First-principles data

At the rVV10 level, As2SeSBr2 (space group Pm) shows a volume per atom of 26.6 A^3/atom.
According to HSE03, the point defect Ag_Cu in tetragonal RuIrCuAl intermetallic (space group P4mm) (1 in 8) has a density of states N(E) averaged over approximately EF ± 0.4 eV of 0.552 states/eV per atom.
According to PBEsol, a (010)-oriented surface of orthorhombic Y2Rh2In intermetallic (space group Immm) (11.6 Å film) has a surface energy σ of 1.59 J/m².
According to r2SCAN, monoclinic Cd2Pb2S3Te (space group Cm) has a direction-averaged hole mass mh (harmonic mean) of 0.506 m_0.
According to GW (G0W0@r2SCAN), a 2D form of trigonal Ag2TeI6 (space group P-31m) (1 layer) has a computed lowest direct band-gap energy E_dir of 3.442 eV.
According to r2SCAN, In3N2P (space group P1) has a unit-cell parameter a of 3.730 Å, a unit-cell edge length b of 6.137 Å and a unit cell dimension c of 9.935 Å.
At the r2SCAN+rVV10 level, a 2D form of monoclinic TiSbSe4 (space group C2/m) (2 layers) shows a work function Φ of 5.73 eV.
At the r2SCAN+rVV10 level, a sheet of CoTeBr (space group Pmmn) (1 layer) shows a work function Φ of 5.99 eV.
At the HSE06 level, the point defect Mn_Cu in cubic MgCu4Bi intermetallic (space group F-43m) (1 in 16) (remark: doubtful) shows a density of states N(E) averaged over approximately EF ± 0.4 eV of 0.294 states/eV per atom.
At the HSE06 level, the point defect C_S (6-fold site) in hexagonal Nb3S4 (niobium sulfide) (space group P63/m) (1 in 16) shows a substitutional energy of 2.79 eV.
At the PBEsol level, monoclinic Na2Li3RuO4 (sodium lithium ruthenium oxide) (space group C2) shows a volume per atom of 11.6 A^3/atom.
At the vdW-DF-cx level, Sb substituting for Se (site 1 of 4) in TaMoS2Se2 (space group P3m1) (1 in 12) (remark: doubtful: it includes the strain energy of another functional's geometry) shows a substitutional energy of 2.00 eV.
At the r2SCAN level, trigonal Pd2InS3 (palladium indium sulfide) (space group P-3m1) shows a unit-cell parameter a of 7.187 Å and a unit cell dimension c of 5.100 Å.
According to r2SCAN, a (110)-oriented surface of cubic ScHfIrPd intermetallic (space group F-43m) (4.6 Å film) has an average nearest-neighbor distance of 2.627 Å, a slab thickness between the outermost nuclei of 2.537 Å and a minimum distance between any two atoms of 2.586 Å.
At the HSE06 level, the point defect Zn_Ga (next to 3 P and 1 Sb) in monoclinic Al2Ga2P3Sb (space group Pm) (1 in 8) shows a computed largest gap near EF of 0.747 eV and a computed E_LUMO − E_HOMO of 0.000 eV.
At the r2SCAN level, the point defect Sb_W (site 2 of 4) in rhombohedral WSiC2 (space group R3m) (25% Sb) shows a unit-cell parameter a of 3.154 Å, a doped-site bond distance d_avg, averaged over the 4 nearest neighbours of 2.127 Å and a ΔV/V (per-atom volumes) of 2.829 %.
At the PBEsol level, the (010) surface of Fe4ZnGa (space group C2/m) (8.1 Å film) shows a surface energy σ of 2.30 J/m².
According to PBEsol, a slab cut parallel to the (100) plane of BiAlO3 (bismuth aluminum oxide) (about 8 Å thick (on the ordered crystal's own axes), with La for the outermost Bi) has an average nearest-neighbor distance of 1.974 Å, a thickness between the outermost atoms of 7.348 Å and a substituent–host nearest-neighbor distance in the film of 2.347 Å.
According to WC, RhNi4Cu4 (space group I4/mmm) has a density of states N(E) averaged over approximately EF ± 0.2 eV of 1.306 states/eV per atom, a near-EF spin polarization of -27.36 % and a maximum site-projected spin moment of 0.206 μ_B.
At the PBEsol level, hexagonal Ni6MgAs3P (space group P-6m2) shows a density of states N(E) averaged over approximately EF ± 0.4 eV of 0.568 states/eV per atom and an energy of mixing ΔE_mix (reference states: MgNi6As4 and MgNi6P4, both in space group P-6m2) of -12.02 meV per atom.
According to LDA, a (010)-oriented surface of monoclinic La2YIn3Te6 (lanthanum yttrium indium telluride) (space group C2/m) (13.3 Å film) (remark: doubtful: it includes the strain energy of another functional's geometry) has a surface energy σ of 0.58 J/m².
According to HSE06+D3, a 2D form of triclinic Sn2S3Se (space group P-1) (2 layers) has an effective mass of electrons of 0.34 m_0.
According to r2SCAN, a neutral Se vacancy (next to 3 Mo) in NbMo3S4Se4 (space group P-6m2) (36-atom cell, from the pure elements) (remark: doubtful: it includes the strain energy of another functional's geometry) has a ΔEf of 2.90 eV.
According to PBEsol, orthorhombic ScSbTe (space group Pnma) has a Debye temperature derived from elastic moduli of 288.1 K.
According to HSE12s, triclinic Ta5Pd intermetallic (space group P-1) has a computed Eg of 0.00 eV.
At the r2SCAN level, the point defect V_Zr (q = 0) in cubic ZrFeZn4 intermetallic (space group F-43m) (24-atom cell, from the pure elements) shows a ΔEf of 0.43 eV.
According to r2SCAN, the point defect In_Al (q = 0) in trigonal In3AlSb4 (indium aluminum antimonide) (space group P3m1) (32-atom cell) has a mean radial shift ⟨Δr⟩ of the defect's first neighbours (negative if inward) of 0.109 Å and a largest host-atom relaxation distance of 0.127 Å.
According to r2SCAN, a (10-10)-oriented surface of hexagonal Ga3Bi intermetallic (space group P63/mmc) (17.1 Å film) (remark: doubtful: it includes the strain energy of another functional's geometry) has a surface energy σ of 0.28 J/m².
According to PBEsol, a slab cut parallel to the (10-10) plane of Y3PtIn3Sn2 intermetallic (about 13 Å thick (on the ordered crystal's own axes)) has a unit-cell parameter a of 4.347 Å, a unit-cell edge length b of 7.513 Å, an average nearest-neighbor distance of 2.875 Å and a thickness between the outermost atoms of 11.23 Å.
At the r2SCAN+D3(BJ)-ATM level, a (11-20)-oriented surface of hexagonal GaTi4C2S (space group P-6m2) (7.8 Å film) shows a work function Φ of 3.31 eV.
According to r2SCAN+D3(BJ), Hf4PtS10 (space group C2/m) has a computed Eg of 1.37 eV.
At the PBEsol level, a slab cut parallel to the (001) plane of Ba3Au2Ge4 (barium gold germanide) (about 9 Å thick (on the ordered crystal's own axes), with La for the outermost Ba) shows a density of states N(E) averaged over approximately EF ± 0.2 eV of 0.805 states/eV per atom.